Simulation summary

PET-OMat-S (machine-learned potential) run on Fe2PtPd (Pmmm) finished: energy of formation = -0.15 eV/atom
r2SCAN run on HfTi3O8 (P2/m), F atom occupying an O lattice site (site 2 of 4), 12.5% F finished: calculated widest gap near the Fermi level = 2.486 eV, calculated gap between filled and empty levels = 0.000 eV
r2SCAN run on (001)-oriented Ag2In5 surface (C2/m), 21.3 Å film finished: work function = 4.04 eV
PBE+D3 run on (001)-oriented monoclinic GaAlO3 surface (C2/m), 16.5 Å film finished: electron affinity = 5.15 eV
PBE run on In2Ga2AlAs5 (R3m) finished: volume = 26.0 Å³/atom
PBEsol run on Ba2F2BrCl (P4mm), Se substituting for Cl, 1 in 4 finished: substitution energy = 3.37 eV
PET-MAD-S 1.6 (machine-learned potential) run on Ga2S2Te (I41md), neutral S vacancy, 40-atom cell, from the pure elements finished: defect formation energy = 2.65 eV
optB88-vdW run on (11-20)-oriented Ga2NP surface (R3m), 3.6 Å film (remark: doubtful: it includes the strain energy of another functional's geometry) finished: surface energy = 0.56 J/m2
PBE run on (010)-oriented Mg2Zn2STe3 surface (Cm), 6.4 Å film finished: ionization energy = 5.50 eV
r2SCAN run on (100)-oriented HfZr2Ti3N6 surface (C2/m), 4.7 Å film finished: density of states within about 0.2 eV of the Fermi level = 0.531 states/eV per atom
rev-vdW-DF2 run on (110)-oriented AgCu surface (P4/nmm), 7.9 Å film (remark: doubtful: the k-mesh, or the interpolation on it, may be too coarse) finished: density of states within about 0.2 eV of the Fermi level = 0.349 states/eV per atom
r2SCAN+rVV10 run on Ge2InSbTe5 (P3m1), As substituting for Te (site 3 of 5), 1 in 20 finished: density of states within about 0.4 eV of the Fermi level = 0.244 states/eV per atom
PBE+D3(BJ) run on Ge2SiP3 (Cm) finished: calculated band gap = 0.26 eV
PBEsol run on (110)-oriented CoNi3B2 surface (Fmm2), 7.3 Å film finished: net moment = 0.17 μB/atom
PBEsol run on (001)-oriented Nb2HfO6 surface (P42/mnm), 4.5 Å film finished: calculated band gap = 1.62 eV
PBEsol run on In2AlGaS6 (P1) finished: mean electron mass = 0.24 m_e
r2SCAN run on stishovite (SiO2) (P42/mnm), (110) surface, 15.0 Å film finished: electron affinity = 3.89 eV; vs experimental value: SiO2 (amorphous): electron affinity 0.9 eV (298 K)
PBEsol run on (001)-oriented Pt2Mo-type MoNi2 surface, 3.8 Å film finished: density of states within about 0.2 eV of the Fermi level = 2.159 states/eV per atom
PBEsol run on RuPtPd4Bi6 (R-3) finished: density of states within about 0.4 eV of the Fermi level = 0.549 states/eV per atom, energy of mixing from PtPd2Bi3 and RuPd2Bi3 in the R-3c structure = -0.189 meV/atom
r2SCAN run on Pb2SeTe (P-1), P atom occupying a Se lattice site, 1 in 8 finished: mean distance from the doped site to its 6 nearest neighbours = 2.954 Å
PBE run on AlInN2 (R-3m), (11-20) surface, 4.6 Å film finished: work function = 4.55 eV
PBEsol+SOC run on Al, film, in (001) orientation,, about 10 Å thick, with Ag for the outermost Al finished: work function = 4.43 eV
MACE-MPA-0 (machine-learned potential) run on Mg2GeSiN4 (Pc), C atom occupying a N lattice site (site 3 of 4), 1 in 16 finished: substitution energy = 3.16 eV
PBE run on InGaAl2N4 (Cm) finished: calculated band gap = 1.74 eV